DFT results

zincite (zinc oxide), (Cu_Zn + F_O) complex, charge +1, spin 1/2, about Cs symmetry, nucleus: Zn with 4 O at 1.96 to 1.97 Å, 3.32 Å from the atom with the most spin, mean of 2 alike | DD-PBE0 on HSE06 geometries | ⁶⁷Zn quadrupolar coupling constant CQ: 3.42 MHz | site spin magnetisation (Voronoi-cell integration): 0.000 electrons